With r²SCAN+SOC, we obtain for a tin substitutional on phosphorus (Sn_P) (site 1 of 5) in ordered In₀.₃₇₅Ga₀.₆₂₅P [Amm2] (substituted fraction x = 1/16) (remark: doubtful) a substitution energy E_sub of 2.01 eV.
Calculations on Bi substituting for Te (5-fold site) in β-TeI [C2/m] (1 in 12) with r²SCAN+D3(BJ) yield a substitution energy E_sub of -0.16 eV.
Calculations on an aluminum substitutional on nickel (Al_Ni) in NiCoHfSi₃ [R3m] (substituted fraction x = 1/4) with DFT-PBEsol yield a substitution energy E_sub of 0.90 eV.
With DFT-HSE06, we obtain for a vanadium substitutional on niobium (site 1 of 2) in Mo₄Nb₃Ti [Pmmm] (substituted fraction x = 1/12) a substitution energy E_sub of 0.25 eV.
With DFT-HSE06, we obtain for an iridium substitutional on niobium (Ir_Nb) in wolframite NbInO₄ (substituted fraction x = 1/4) a substitution energy E_sub of 8.37 eV.
Calculations on Ag substituting for Ni in Ir2CoNiAl4 [P4/mmm] (1 in 4) with r²SCAN+rVV10 yield a substitution energy E_sub of 1.51 eV.
With SevenNet-l3i5 (machine-learned potential), we obtain for Ta substituting for V (6-fold site) in Mo2V2STe7 [P3m1] (1 in 6) (remark: doubtful: it includes the strain energy of another functional's geometry) a substitution energy E_sub of 0.12 eV.
Calculations on a potassium substitutional on scandium (K_Sc) (site 1 of 2) in ScY₃O₆ [R3̄] (substituted fraction x = 1/4) with DFT-HSE06 (remark: doubtful: it includes the strain energy of another functional's geometry) yield a substitution energy E_sub of 12.91 eV.
Calculations on a boron substitutional on carbon (B_C) (site 1 of 3) in TiHf₅C₃N₃ [P3m1] (substituted fraction x = 1/9) with DFT-r2SCAN yield a substitution energy E_sub of 0.96 eV.
With DFT-r2SCAN, we obtain for a sulfur substitutional on phosphorus (S_P) (site 2 of 3) in Al₆AsP₅ [Cm] (substituted fraction x = 1/15) (remark: doubtful) a substitution energy E_sub of 0.33 eV.
With r²SCAN+rVV10, we obtain for a platinum substitutional on indium (Pt_In) (site 2 of 2) in gamma-InSe [R3m] (substituted fraction x = 1/14) a substitution energy E_sub of 2.48 eV.
With DFT-HSE06, we obtain for Cs substituting for K in K2HfTaO6 [Fm-3m] (1 in 8) a substitution energy E_sub of 1.30 eV.
Calculations on Nb substituting for Ta in TaPt9Cu2 [P4/mmm] (1 in 4) with PET-OMAD-S (machine-learned potential) yield a substitution energy E_sub of 0.30 eV.
Calculations on K substituting for Ba in Ba2PdO2F2 [I4/mmm] (1 in 10) with DFT-PBEsol yield a substitution energy E_sub of 3.39 eV.
Calculations on a cobalt substitutional on nickel (Co_Ni) in ZnCuNiZr [F4̄3m] (substituted fraction x = 1/8) with r²SCAN+rVV10 yield a substitution energy E_sub of 0.37 eV.
With r²SCAN+D3(BJ), we obtain for a hafnium substitutional on niobium (Hf_Nb) in 2H-NbSe₂ [P6₃/mmc] (substituted fraction x = 1/8) (remark: doubtful: the cells may differ in a second way, such as a distortion that only some of them made, so their differences needn't come from the stated change) a substitution energy E_sub of -0.81 eV.
With r²SCAN+rVV10, we obtain for a zirconium substitutional on aluminum (Zr_Al) in τ-AlMn [P4/mmm] (substituted fraction x = 1/16) (remark: doubtful: it includes the strain energy of another functional's geometry) a substitution energy E_sub of 0.93 eV.
Calculations on a copper substitutional on silver (Cu_Ag) (site 1 of 2) in GaAg₃Pd₁₂ [P4/mmm] (substituted fraction x = 1/6) with DFT-PBEsol (remark: doubtful) yield a substitution energy E_sub of -0.08 eV.
With DFT-PBEsol, we obtain for Ga substituting for B in Ta2FeB2 [P4/mbm] (1 in 12) a substitution energy E_sub of 2.69 eV.
With r²SCAN+rVV10, we obtain for a sulfur substitutional on iodine (S_I) in a sheet of MnCa₂I₆ (substituted fraction x = 1/24) (remark: doubtful: it includes the strain energy of another functional's geometry) a substitution energy E_sub of 1.41 eV.
Calculations on a sulfur substitutional on tellurium (S_Te) in LaCsTe₂ [R3̄m] (substituted fraction x = 1/14) with r²SCAN+D3(BJ)-ATM yield a substitution energy E_sub of -0.78 eV.
With r²SCAN+rVV10, we obtain for Hf substituting for Co in Heusler TiCo2Al [Fm-3m] (1 in 16) (remark: doubtful) a substitution energy E_sub of 2.89 eV.
Calculations on an iodine substitutional on tellurium (I_Te) (site 3 of 5) in TlGe₃SbTe₅ [Cm] (substituted fraction x = 1/15) with DFT-HSE06 (remark: doubtful: it includes the strain energy of another functional's geometry) yield a substitution energy E_sub of 0.51 eV.
With DFT-r2SCAN, we obtain for Tl substituting for Ga in Ba5Ga2Al3Sn [P-6m2] (1 in 6) a substitution energy E_sub of 0.24 eV.
Calculations on Ta substituting for V (site 2 of 2) in Mo2V2S3Se5 [Pm] (1 in 4) with r²SCAN+D3(BJ)-ATM yield a substitution energy E_sub of -0.44 eV.
Calculations on Sb substituting for Te (3-fold site) in Sn2Ge2Se3Te [Pm] (1 in 4) with DFT (LDA) (remark: doubtful: it includes the strain energy of another functional's geometry) yield a substitution energy E_sub of 0.86 eV.
With DFT-r2SCAN, we obtain for an iron substitutional on manganese (Fe_Mn) in Al₄Pd₃Mn [P4/mmm] (substituted fraction x = 1/4) (remark: doubtful) a substitution energy E_sub of 0.30 eV.
With PET-OMat-S (machine-learned potential), we obtain for a titanium substitutional on yttrium (Ti_Y) in CuRuY [C2/m] (substituted fraction x = 1/12) a substitution energy E_sub of 0.73 eV.
With DFT-r2SCAN, we obtain for a phosphorus substitutional on ruthenium (P_Ru) in pyrite-type RuO₂ (substituted fraction x = 1/8) a substitution energy E_sub of -0.38 eV.
Calculations on Se substituting for P in YNiP2 [I-4m2] (1 in 18) with PET-OMat-S (machine-learned potential) yield a substitution energy E_sub of 0.33 eV.
With DFT-HSE06, we obtain for a phosphorus substitutional on nitrogen (P_N) (next to 3 In and 1 Sc) in AlIn₃Sc₂N₆ [P31m] (substituted fraction x = 1/18) (remark: doubtful: it includes the strain energy of another functional's geometry) a substitution energy E_sub of 1.43 eV.
With DFT-HSE06, we obtain for a cadmium substitutional on indium (Cd_In) in InZn₂PN₄ [Pmn2₁] (substituted fraction x = 1/4) a substitution energy E_sub of 2.51 eV.